First-principles data

When F⁻-induced Ga–O bond scission in the Ga₂O₃ model cluster Ga(OH)F(H₂O)-OGa(OH)₂(H₂O) in water (3 further explicit waters, etchant at 1 mol/L, a path on which the metal first binds the new group) is calculated with ωB97M-V/SMD//B3LYP-D4 (remark: this method missed its lab check; includes the metal's uptake of water; the metal may hold too few waters; forms with a further bridge, which can be much lower, were left out), the E_el(reactant complex) − E_el(separated reactants) is -89.4 kJ/mol, the electronic energy of the first transition state (Ga–F bond formation with hydrogen transfer) with respect to the isolated reactants is -76.6 kJ/mol, the electronic energy change from separated reactants to the intermediate in which the metal has gained a ligand other than water and the bond is still intact is -113.6 kJ/mol, the electronic energy of TS2 (Ga-O bond cleavage) relative to the separated reactants is -86.2 kJ/mol and the electronic energy ΔE of the product complex referenced to the free reactants is -99.2 kJ/mol.
We ran BEEF-vdW on rev-vdW-DF2 geometries on an ordered monolayer of the carboxylic acid C3H6O2 (R-COOH → RCOO* + ½ H2, R = ethyl) on (110) face of bare tungsten (4.04 molecules per nm², 2 per cell) (remark: not checked against measurements) and found that its ΔE_rxn per molecule (vs uncoated surface + gas, negative if favourable) is -1.90 eV and its substrate workfunction (WF) before SAM deposition is 5.07 eV.
When Be on C's site in 4H-SiC (P63mc) (on the quasi-cubic site of C, net spin 2 μB at charge 0 and 1 μB at charge -1) is calculated with r²SCAN (remark: the same atoms are lower as another defect; the spin is unsure), the offset ΔQ of the potential energy curve minima for charge states 0 and -1 is 1.05 amu^½ Å and the maximum atomic displacement between charge states 0 and -1 is 0.09 Å.
When the reaction O-Sn(NMe2)3* + OH → O-Sn(NMe2)2(OH)* + NMe2 (ligand's substitution by a radical; following O-H* + Sn(NMe2)4 → O-Sn(NMe2)3* + HNMe2; the grafted Sn is bonded to one O of the surface) on α-cristobalite SiO₂(101) with single silanols (one OH per surface Si) at 4.9 per nm² (1.63 nm² cell) is calculated with transition-state theory on HSE06-D3(BJ)//r2SCAN+rVV10 (remark: not checked against measurements; an electron probably moves on adsorption; the products lie above the transition state; the saddle may be that of another motion; the surface has already gained unpaired spins), the log10 of the rate constant in s⁻¹ from the adsorbed state at 100 °C is 9.1, the log10 of the rate constant in s⁻¹ from the adsorbed state at 200 °C is 9.8, the log10 of the rate constant in s⁻¹ from the adsorbed state at 300 °C is 10.3 and the log10 of the rate constant in s⁻¹ from the adsorbed state at 400 °C is 10.6.
We ran r²SCAN on P impurity at the fcc Cu Σ9 (221)[11̄0] symmetric tilt GB (substituting for Cu, 2.61 solute atoms per nm²) and found that its smallest distance between an phosphorus atom and any copper atom is 2.29 Å, its Bader-analysis charge state of the phosphorus solute (negative = electrons gained) is -0.59 e and its additional expansion perpendicular to the boundary plane vs. the clean boundary is -0.04 Å.
When an O atom (bonded to 2 In and 1 Zn; 3.41 Å from the defect) at an O vacancy holding one H (charge +1; as H on metal; the missing O was bonded to 2 In, 1 Ga and 1 Zn; nearest metals Zn at 2.0 Å, In at 2.1 Å, Ga at 2.3 Å, In at 2.5 Å and Zn at 3.2 Å) in a-InGaZnO (In:Ga:Zn = 3:1:2) is calculated with r²SCAN (remark: not checked against measurements; a learned potential made the glass; without the cell's charged background, about 0.2 eV higher per unit of positive charge; with the core hole its sign may differ), the initial-state ΔBE(O 1s) vs. the O mean in the defect-free film is -0.40 eV and the defect-induced initial-state shift in the O 1s binding energy of the same atom is 0.10 eV.
When tetragonal BaTiO₃ (P4mm) (tetragonal perovskite structure, in shear on (010) along [100], other stresses relaxed) is calculated with RPBE (remark: the same calculation in r2SCAN missed its lab check; in r2SCAN the structure is unstable, or nearly so, even before it's strained; earlier instabilities weren't tested), the theoretical shear strength at the first true-stress peak is 16.4 GPa.
When a suspended (100)-oriented film, 0.24 nm in thickness, of cubic PtAl (P2₁3) (2 atomic layers, both faces Al/Pt-terminated and cut 0.92 Å above the next Al/Pt layer, 300 K, current along the more conductive in-plane <100> axis) is calculated with PBEsol + non-self-consistent spin-orbit coupling on rescaled r2SCAN geometries (remark: not checked against measurements), the width-normalised Sharvin conductance G_Sh/W is 4.02 G₀/nm, the Sharvin conductance per unit cross section G_Sh/A is 1.28 ×10¹⁵ S/m², the bulk-normalized ballistic conductance per area is 6.47 and the electrical conductivity normalized to the bulk value for the same constant relaxation time is 13.1.
When the process TiCl₃I(g) + e⁻ → TiCl₂I(g) + Cl⁺(g) + 2e⁻ is calculated with r2SCAN-D4//ωB97X-D3(BJ) (remark: not checked against measurements), the thermochemical threshold at 0 K is 17.19 eV.
We ran HSE on Ga replacing Zr in orthorhombic ordered Hf₀.₅Zr₀.₅O₂ (Cmmm) (remark: the host's gap may be too narrow; not checked against measurements) and found that its transition level ε(-1/+3) measured from the VBM is 0.91 eV and its transition level ε(-1/+3) measured down from the CBM is 4.41 eV.
We ran rev-vdW-DF2 on *CH₃CH₂CH₂ → *CH₃CHCH₂ + *H over Ni(111) (remark: not checked against measurements) and found that its reaction energy with each species adsorbed separately is -0.42 eV.
We ran scalar-relativistic PBE0 on an isolated neutral Cl–Xe atom pair (lowest electronic state found, head-on collision, by centre-of-mass energy) (remark: not checked against measurements) and found that its r_min(E = 1000 eV) is 0.594 Å and its r_min(E = 3000 eV) is 0.3994 Å.
When a Zn atom (bonded to 4 O at 1.95 to 2.02 Å) in amorphous Ga-Zn-O with Ga:Zn = 1:2 (defect-free, quenched sample 2) is calculated with HSE06 on r2SCAN geometries (remark: such values missed their lab check; a learned potential made the glass), the ⁶⁷Zn C_Q is 7.3 MHz.
We ran r2SCAN-D4//ωB97X-D3(BJ) on the gas-phase dissociative electron attachment e⁻ + SiH(NEt2) → SiH⁻ + NEt2 (remark: not checked against measurements) and found that its thermochemical threshold at 0 K is 2.34 eV.
We ran r2SCAN+rVV10 on the ligand transfer F* + In(CH3)3 → CH3* + InF(CH3)2, which hands CH3 to a top Zn atom (originally bonded to 4 F and 1 O) on fluorinated wurtzite ZnO(10-10), with 11.9 F per nm² (1.34 nm² cell) (remark: the surface is metastable, as it has a lower form) and found that its Bader charge of the reacting F atom in the activated complex is -0.78 e, its Bader charge of the reacting In atom in the activated complex is 1.32 e and its Bader charge of the reacting C atom in the activated complex is -0.43 e.
We ran harmonic transition-state theory on r2SCAN+rVV10//rev-vdW-DF2 on cleavage of nitrogen from surface-bound CH₂N, with CH₂ and N both staying adsorbed, on CoSi₂(111) terminated by silicon (remark: the same calculation in rev-vdW-DF2 missed its lab check on barriers) and found that its log10(k_1/s⁻¹), forward step, T = 200 °C is -7.2, its log10(k_1/s⁻¹), forward step, T = 300 °C is -3.8 and its log10(k_1/s⁻¹), forward step, T = 400 °C is -1.3.